LiCuAl2S4 (Pmn2_1), Ni_Cu defect; r2SCAN, against HSE06's band edges; defect's donor level, below the conduction-band bottom: 2.42 eV; defect's acceptor level, above the valence-band top: 2.67 eV; defect's deepest level, from the nearer band edge: 1.06 eV; peak energy of the acceptor's emission: 2.14 eV; defect's classical barrier to capture: 3.98 eV
K3Cu3P2 (R-3m), H_i defect; r2SCAN+rVV10, against HSE06's band edges; defect's donor level, below the conduction-band bottom: 0.82 eV; defect's acceptor level, above the valence-band top: 1.54 eV; defect's deepest level, from the nearer band edge: 0.82 eV
HgBe2Te3 (I-4m2), H_i defect; r2SCAN+rVV10, against HSE06's band edges; defect's donor level, below the conduction-band bottom: 1.43 eV; defect's acceptor level, above the valence-band top: 0.49 eV; defect's deepest level, from the nearer band edge: 0.49 eV; formation energy of interstitial H⁺ at the valence-band top: 1.39 eV
SrCaTiGeO6 (I-4), Na_Ca defect; r2SCAN, against HSE06's band edges; defect's donor level, below the conduction-band bottom: 4.09 eV; dopant acceptor level above the valence-band top: 0.49 eV; defect's deepest level, from the nearer band edge: 0.49 eV
CdGa2O4 spinel, H_i defect; a hydrogen-like model (on r2SCAN's band mass) (remark: a hydrogen-like estimate); defect's donor level, below the conduction-band bottom: 0.03 eV; defect's deepest level, from the nearer band edge: 0.03 eV
c-BAs, H_i defect; r2SCAN, against HSE06's band edges; defect's donor level, below the conduction-band bottom: 1.20 eV; defect's acceptor level, above the valence-band top: 1.09 eV; defect's deepest level, from the nearer band edge: 0.75 eV; formation energy of interstitial H⁺ at the valence-band top: 2.42 eV
SiB2CP2 (Cmc21), interstitial H; r2SCAN, against HSE06's band edges; defect's donor level, below the conduction-band bottom: 0.65 eV; defect's acceptor level, above the valence-band top: 1.31 eV; defect's deepest level, from the nearer band edge: 0.65 eV; formation energy of interstitial H⁺ at the valence-band top: 1.58 eV
Zn2Be3Te5 (Cmc21), interstitial H; r2SCAN, against HSE06's band edges; defect's donor level, below the conduction-band bottom: 2.09 eV; defect's acceptor level, above the valence-band top: 0.51 eV; defect's deepest level, from the nearer band edge: 0.51 eV; formation energy of interstitial H⁺ at the valence-band top: 1.56 eV
K8Ag8Mg8HfSn7O32 (P1), Pd on Ag's site; r2SCAN+rVV10, against HSE06's band edges; defect's donor level, below the conduction-band bottom: 2.06 eV; defect's acceptor level, above the valence-band top: 2.02 eV; defect's deepest level, from the nearer band edge: 0.95 eV; peak energy of the acceptor's emission: 1.66 eV; defect's classical barrier to capture: 1.96 eV
Sr2SnSe3 (C2/c), interstitial H; r2SCAN, against HSE06's band edges; defect's donor level, below the conduction-band bottom: 1.39 eV; defect's acceptor level, above the valence-band top: 0.90 eV; defect's deepest level, from the nearer band edge: 0.90 eV; formation energy of interstitial H⁺ at the valence-band top: 0.76 eV
MgBeAl2Si2N6 (Cm), interstitial Na; r2SCAN, against HSE06's band edges; defect's donor level, below the conduction-band bottom: 0.84 eV; defect's deepest level, from the nearer band edge: 0.84 eV; defect's acceptor level, above the valence-band top: 5.13 eV
YSiTe3 (R-3), H_i defect; r2SCAN+rVV10, against HSE06's band edges; defect's donor level, below the conduction-band bottom: 0.68 eV; defect's acceptor level, above the valence-band top: 0.92 eV; defect's deepest level, from the nearer band edge: 0.68 eV; formation energy of interstitial H⁺ at the valence-band top: 0.76 eV
TiGe2O6 (P42/mnm), interstitial F; r2SCAN, against HSE06's band edges; defect's donor level, below the conduction-band bottom: 1.42 eV; defect's acceptor level, above the valence-band top: 1.85 eV; defect's deepest level, from the nearer band edge: 1.42 eV
Li4MgZn2S5 (P-4m2), P on S's site; r2SCAN, against HSE06's band edges; defect's donor level, below the conduction-band bottom: 3.03 eV; defect's acceptor level, above the valence-band top: 1.34 eV; defect's deepest level, from the nearer band edge: 1.34 eV; defect's classical barrier to capture: 1.35 eV
chalcopyrite CuGaS2 (I-42d), H_i defect; r2SCAN+rVV10, against HSE06's band edges; defect's donor level, below the conduction-band bottom: 0.98 eV; defect's acceptor level, above the valence-band top: 1.21 eV; defect's deepest level, from the nearer band edge: 0.98 eV
K2PbOTe (P-1), N_O defect; r2SCAN, against HSE06's band edges; defect's donor level, below the conduction-band bottom: 2.49 eV; dopant acceptor level above the valence-band top: 1.31 eV; defect's deepest level, from the nearer band edge: 1.23 eV
CuAlTe2 (Pna2_1), H_i defect; r2SCAN, against HSE06's band edges; defect's donor level, below the conduction-band bottom: 1.65 eV; defect's acceptor level, above the valence-band top: 0.50 eV; defect's deepest level, from the nearer band edge: 0.50 eV; formation energy of interstitial H⁺ at the valence-band top: 1.34 eV
kyanite (Al2SiO5) (P-1), Cu_i defect; r2SCAN, against HSE06's band edges; defect's donor level, below the conduction-band bottom: 1.15 eV; defect's acceptor level, above the valence-band top: 6.55 eV; defect's deepest level, from the nearer band edge: 2.64 eV
CaSnTe2 (P-3m1), H_i defect; r2SCAN, against HSE06's band edges; defect's donor level, below the conduction-band bottom: 1.06 eV; defect's acceptor level, above the valence-band top: 0.39 eV; defect's deepest level, from the nearer band edge: 0.39 eV; formation energy of interstitial H⁺ at the valence-band top: 1.57 eV
chalcopyrite BeSiAs2 (I-42d), interstitial H; r2SCAN, against HSE06's band edges; defect's donor level, below the conduction-band bottom: 0.81 eV; defect's acceptor level, above the valence-band top: 0.84 eV; defect's deepest level, from the nearer band edge: 0.81 eV; formation energy of interstitial H⁺ at the valence-band top: 1.35 eV
antifluorite Be2C, H_i defect; r2SCAN+rVV10, against HSE06's band edges; defect's donor level, below the conduction-band bottom: 0.39 eV; defect's acceptor level, above the valence-band top: 1.52 eV; defect's deepest level, from the nearer band edge: 0.39 eV; formation energy of interstitial H⁺ at the valence-band top: 2.14 eV
CsTlMgSnO4 (R3), O vacancy; r2SCAN, against HSE06's band edges; defect's donor level, below the conduction-band bottom: 2.73 eV; defect's acceptor level, above the valence-band top: 3.85 eV; defect's deepest level, from the nearer band edge: 1.37 eV
KSrCaYTe4 (P2/m), V_Te defect; r2SCAN+rVV10, against HSE06's band edges; defect's donor level, below the conduction-band bottom: 0.22 eV; defect's deepest level, from the nearer band edge: 1.05 eV
LiCu3HfTe4 (P-43m), H_i defect; r2SCAN, against HSE06's band edges; defect's donor level, below the conduction-band bottom: 1.84 eV; defect's acceptor level, above the valence-band top: 0.96 eV; defect's deepest level, from the nearer band edge: 0.96 eV
Al2TiO5 (C2/c), F_i defect; r2SCAN, against HSE06's band edges; defect's donor level, below the conduction-band bottom: 1.97 eV; defect's acceptor level, above the valence-band top: 2.18 eV; defect's deepest level, from the nearer band edge: 1.97 eV
Be3Al4N6 (P6_3/mmc), F_N defect; r2SCAN, against HSE06's band edges; defect's donor level, below the conduction-band bottom: 1.18 eV; depth of F's deepest level: 1.18 eV
Mg31Zn8RuO40 (P4/mmm), interstitial H; r2SCAN, against HSE06's band edges; defect's donor level, below the conduction-band bottom: 1.04 eV; defect's acceptor level, above the valence-band top: 1.84 eV; defect's deepest level, from the nearer band edge: 1.04 eV; formation energy of interstitial H⁺ at the valence-band top: 1.80 eV
BeCO3 (P4_122), Cl_i defect; r2SCAN, against HSE06's band edges; defect's donor level, below the conduction-band bottom: 6.12 eV
LuYO2(O2) (Cm), H_i defect; r2SCAN, against HSE06's band edges; defect's donor level, below the conduction-band bottom: 3.70 eV; defect's deepest level, from the nearer band edge: 2.15 eV; defect's acceptor level, above the valence-band top: 2.15 eV; formation energy of interstitial H⁺ at the valence-band top: -1.27 eV
Mg5Zn5Te6Se4 (P-4m2), interstitial H; r2SCAN, against HSE06's band edges; defect's donor level, below the conduction-band bottom: 1.47 eV; defect's acceptor level, above the valence-band top: 0.72 eV; defect's deepest level, from the nearer band edge: 0.72 eV; formation energy of interstitial H⁺ at the valence-band top: 1.09 eV
YSnI5 (C2/m), In_Sn defect; r2SCAN+rVV10, against HSE06's band edges; defect's donor level, below the conduction-band bottom: 2.12 eV; defect's acceptor level, above the valence-band top: 1.25 eV; defect's deepest level, from the nearer band edge: 1.25 eV; peak energy of the acceptor's emission: 1.33 eV; defect's classical barrier to capture: 0.83 eV
ThSiO4 (I41/amd), N on O's site; r2SCAN, against HSE06's band edges; defect's donor level, below the conduction-band bottom: 5.39 eV; defect's acceptor level, above the valence-band top: 2.51 eV; depth of N's deepest level: 2.51 eV